| formula | symmetry | case | functional | remark | result |
|---|---|---|---|---|---|
| vacancy on the Ga site near the interface of SiO$_{2}$ on both polar surfaces of GaN | - | 0.6 Å into the GaN from interface 1 (Ga-face (0001) GaN against SiO$_{2}$), site bonded to 3 N + 1 O | HSE | one site in one model | net magnetic moment (spin only) in charge state +3 0.00 μB; shortest N-N distance across the vacancy in charge state +3 1.09 Å |
| abstraction reaction (EtCp)Ir(CO)2 + NH$_{2}$ -> Ir(cyclo[C(CH$_{2}$CH$_{2}$)CHCHCHCH])(CO)$_{2}$ + NH$_{3}$ (gas phase) | - | - | transition-state theory with Eckart tunneling on PW6B95-D3(BJ)//ωB97X-D3(BJ) | not checked against measurements | log10(k$_{∞}$/cm³ molecule⁻¹ s⁻¹) at 100 °C -16.3; log10(k$_{∞}$/cm³ molecule⁻¹ s⁻¹) at 200 °C -15.9; log10(k$_{∞}$/cm³ molecule⁻¹ s⁻¹) at 300 °C -15.5; log10(k$_{∞}$/cm³ molecule⁻¹ s⁻¹) at 400 °C -15.2 |
| elementary step cyclo[CCCH$_{2}$CH$_{2}$CCCH$_{2}$CH]* + O* -> cyclo[CCCH$_{2}$CH$_{2}$CCCHCH]* + OH* on the Ir(100) surface | - | - | r²SCAN+rVV10//rev-vdW-DF2 | not checked against measurements | energy of reaction with all species adsorbed separately -0.28 eV |
| Si-Si bond oxidation of SiH$_{3}$-SiH$_{3}$ (silicon cluster model) by H$_{2}$O$_{2}$ in aqueous solution | - | with 2 extra water molecules treated explicitly, 1 mol L⁻¹ etchant, oxidation via a multistep mechanism | ωB97M-V/SMD//B3LYP-D4 | this method missed its lab check | ΔG‡(25 °C, largest rise from reactants or any earlier minimum) 118.0 kJ/mol; log10(k$_{Eyring}$/s⁻¹) per bond at 25 °C with 1 mol/L etchant -7.9; common logarithm of the per-bond second-order rate constant k$_{2}$ in L mol⁻¹ s⁻¹ (Eyring theory, 25 °C, infinite dilution) -7.9 |
| rhodium silicide | #62 | carbon trapped by the rhodium vacancy, nearest neighbours of C: 4 Si, 1 Rh, off-lattice Si, with vacancy formation, C from CH$_{4}$ → H$_{2}$ release, extracted Rh to elemental Rh | PBEsol on rescaled r²SCAN geometries | not checked against measurements | energy of solution ΔE$_{sol}$ (ZPE not included) 5.72 eV; zero-point-corrected dissolution energy (zero-point term from r²SCAN) 5.19 eV |
| porous carbon-doped oxide (SiCOH) with a methyl-to-silicon ratio of 2:3 (Si$_{27}$C$_{18}$O$_{45}$H$_{54}$ supercell) | - | reaction Si-O + CH3OH → Si-OCH3 + H-O of one molecule with one Si-O bond, one site picked for a low-lying TS, d(Si–O) = 1.64 Å, ∠Si–O–Si = 128°, attacked Si bound to 3 O + 1 C, leaving O to 2 Si | r²SCAN+rVV10 | the glass is a bond-switching model | zero-point contribution to the precursor-state energy (referenced to the gas-phase molecule and pristine glass) 0.04 eV; ZPE correction to the TS energy (relative to the gas-phase molecule and the empty glass) -0.03 eV; reaction-energy zero-point correction ΔZPE (free gas and pristine glass as reference) 0.05 eV |
| rutile MgF2 | P42/mnm | Ir on Mg's site | HSE | - | Ir–F nearest-neighbour bond length for charge +2 1.90 Å; Ir off-site displacement, q = +2 0.00 Å; Ir–F nearest-neighbour bond length for charge +1 2.00 Å; Ir off-site displacement, q = +1 0.00 Å; Ir–F nearest-neighbour bond length for charge 0 2.04 Å; Ir off-site displacement, q = 0 0.01 Å |
| bare Ru(0001) | - | band of the symmetric N-C stretch of CH3 bonded to N (4 modes per cell) at the reacting site after the step Ti(NMe2)4 → Ti(NMe2)3* + NMe2*, 1.0 nm² cell | r²SCAN+rVV10 | not checked against measurements; the product may have lower forms | surface-normal component of the infrared intensity per cell 49 km/mol |
| a-HfO$_{2}$-coated a-InGa$_{3}$Zn$_{2}$O$_{8}$ | - | added F atom (bonded to 1 Ga at 1.92 Å and 1 In at 2.09 Å with an angle of 131°; 2.5 Å into the amorphous InGa3Zn2O8 from the interface) at an O vacancy with added 2 F (charge 0; 2.4 Å into the amorphous InGa3Zn2O8 from the interface) in a stack | r²SCAN ΔSCF on HSE06 geometries | atoms' shifts narrowly missed their lab check; one small model of the interface | F 1s peak position (binding energy, amorphous InGa$_{3}$Zn$_{2}$O$_{8}$ VBM at zero, calibrated to one experimental peak) 683.47 eV |
| gas-phase dissociative electron attachment e⁻ + TeCl(NEt2) → TeCl + NEt2⁻ | - | - | B2GP-PLYP-D3(BJ)//ωB97X-D3(BJ) | not checked against measurements | thermochemical threshold E$_{th}$(0 K) 1.35 eV |
| rupture of the Si-N bond between Si(NH$_{2}$)$_{2}$ and NH in ring Si(NH$_{2}$)$_{2}$NH(SiH$_{2}$NH)$_{3}$ (cluster model of silicon nitride) by HF with H$_{3}$O⁺ in water | - | 1 M pre-complexed etchant, +3 explicit H2O, associative route | ωB97M-V/SMD//B3LYP-D4 | this method missed its lab check; another path, with a much lower barrier, may be taken instead; ωB97M-V's Si-N barriers are far below those from measured etch rates | contribution of the gas-phase electronic energy to Δ‡G at T = 25 °C 21.6 kJ/mol; continuum solvation term of the activation Gibbs energy ΔG‡ at 25 °C 27.5 kJ/mol; zero-point component ΔE$_{ZPE}$ of the Gibbs activation energy at 25 °C -4.6 kJ/mol; thermal enthalpy term ΔH‡_therm of the Gibbs energy of activation at 25 °C -0.2 kJ/mol; -TΔS term in the Gibbs free energy barrier at 25 °C -1.2 kJ/mol |
| monoclinic HfO2 | P21/c | Ca on Hf's site next to S on O's site, charge +2, on the O site with 3 Hf at 2.04 to 2.14 Å, atom: S with 2 O at 1.65 to 1.67 Å, 4 Hf at 2.46 to 3.24 Å and 1 Ca at 2.82 Å, part of the defect | r²SCAN | - | net Bader charge on S in the ground state 1.04 e |